Simulation summary

V2ZrPd4Ge2Si2 (Immm, No. 71); PET-OMat-S (machine-learned potential); bulk modulus B0 134 GPa
FePb4 (P4/mcc); PET-OMat-S (machine-learned potential); bulk modulus B0 28 GPa
Zn5S4Te (I-4, No. 82); SevenNet-0 (machine-learned potential); bulk modulus B0 61 GPa
ScPdLiAl (F-43m, No. 216), constrained to the ScNiLiAl lattice; GGA-PBEsol; bulk modulus B0 141 GPa
IrPd7 (Fm-3m); vdW-DF2; bulk modulus B0 128 GPa
Zn7STe6 (R-3m); PET-OMAD-S (machine-learned potential); bulk modulus B0 64 GPa
ZnZrPd2 (P63/mmc, No. 194), constrained to the MgZrPd2 lattice; GGA-PBEsol; bulk modulus B0 121 GPa
ZrCu8 (I4/mmm, No. 139); EAM (force field); bulk modulus B0 107 GPa
germanium diphosphide (Pa-3, No. 205); SevenNet-0 (machine-learned potential); bulk modulus B0 75 GPa
Mg2AsSb3 (Cmc21, No. 36); SevenNet-l3i5 (machine-learned potential); bulk modulus B0 35 GPa
Zr2Ni3 (Cmce, No. 64); SevenNet-0 (machine-learned potential); bulk modulus B0 157 GPa
Mg4LaGa3 (P4/mmm); r²SCAN; bulk modulus B0 54 GPa